Formula  Case  Theory  Remark  Result
TiN(100) (clean surface)  reaction C12H28NSi* + H2 → SiMe2(nOct)(NMe2) + H* at a full inhibitor layer of (dimethylamino)dimethyl(octyl)silane (bound by SiMe2(nOct)(NMe2) → SiC12H28N* + ½ H2; 1.1 per nm²), 1.78 nm² cell, gas at 10 Pa  transition-state theory on optB88-vdW//r²SCAN+rVV10  r2SCAN+rVV10 missed its lab check on layers' densities and losses; crowded by its periodic images; the reference surface relaxed to a lower form  log10 of the net rate per site in s⁻¹ at 150 °C, ignoring competing reactions -13.2; log10 of the net rate per site in s⁻¹ at 250 °C, ignoring competing reactions -8.7; log10 of the net rate per site in s⁻¹ at 350 °C, ignoring competing reactions -5.7; log10 of the net rate per site in s⁻¹ at 450 °C, ignoring competing reactions -3.6
bare Cu(111) surface  reaction RuCpEt(CO)2 → Ru(C5H5)Et(CO)* + CO* (RuCpEt(CO)2 = dicarbonyl(cyclopentadienyl)(ethyl)ruthenium) at a full inhibitor layer of aniline (bound by aniline → C6H6N* + ½ H2; 5.4 per nm²), 1.48 nm² cell, gas at 10 Pa  transition-state theory on optB88-vdW//r²SCAN+rVV10  not checked against measurements; a structure isn't fully relaxed; a surface atom is drawn up, over an unknown barrier; from a constrained structure, not a true saddle; its electronic state is in doubt; the final products' energy is unknown; with estimated vibrations  log10 of the net rate per site in s⁻¹ at 150 °C, ignoring competing reactions -27.1; log10 of the net rate per site in s⁻¹ at 250 °C, ignoring competing reactions -22.3; log10 of the net rate per site in s⁻¹ at 350 °C, ignoring competing reactions -19.0
bare W(110) surface  reaction Si(OH)(OtBu)3 → Si(OH)(OtBu)2* + OtBu* (Si(OH)(OtBu)3 = tris(tert-butoxy)(hydroxy)silane) at a full inhibitor layer of (dimethylamino)trimethylsilane (bound by SiMe3(NMe2) → SiC5H14N* + ½ H2; 2.0 per nm²), 1.48 nm² cell, gas at 10 Pa  transition-state theory on optB88-vdW//r²SCAN+rVV10  not checked against measurements; from a constrained structure, not a true saddle; the inhibitors move aside, over an unknown barrier; with estimated vibrations  log10 k_fwd (k_fwd in s⁻¹, adsorbed reactant) at 250 °C -56.1
Ru(EtCp)(NC4H4)-exposed amorphous SiO2 (4.1 OH·nm⁻²) carrying O-Ru(EtCp)* from reaction with O-H*, with pyrrole released  H2 adsorbed, 1.45 nm² cell, gas at 10 Pa  transition-state theory on optB88-vdW//r²SCAN+rVV10  not checked against measurements; one patch of a glass that a learned potential made; the precursor's own reaction is doubtful; the slab has a lower form  log10 of the equilibrium fractional coverage by the intact molecule at 250 °C, ignoring reactions -7.6
amorphous HfO2 surface with an OH density of 6.7 nm⁻²  reaction C8H11O3Si* + H2O → C8H12O3Si + OH* at a full inhibitor layer of trimethoxy(phenyl)silane (bound by SiPh(OMe)3 + H* → SiC8H11O2* + CH4O; 2.5 per nm²), 1.19 nm² cell, gas at 10 Pa  transition-state theory on ωB97M-V//r²SCAN+rVV10  r2SCAN+rVV10 missed its lab check on layers' densities and losses; a higher saddle may lie on the way; an unconfirmed saddle; one patch of a glass that a learned potential made; with estimated vibrations  Arrhenius activation energy of the surface reaction starting from the adsorbed state at 250 °C 1.24 eV; log10 k_fwd (k_fwd in s⁻¹, adsorbed reactant) at 250 °C 3.4; log10 of the fraction of impinging molecules that react at 250 °C -8.4
bare Ru(0001)  reaction Hf(NMe2)4 → Hf(NMe2)3* + NMe2* (Hf(NMe2)4 = tetrakis(dimethylamido)hafnium) at a full inhibitor layer of 1,2-ethanedithiol (bound by ethanedithiol → C2H5S2* + ½ H2; 3.2 per nm²), less one molecule per cell,, 1.57 nm² cell  r²SCAN+rVV10  an unconfirmed saddle; the inhibitors move aside, over an unknown barrier  Bader charge on the reacting Hf atom in the transition state 2.36 e; Bader charge on the reacting N atom in the transition state -1.09 e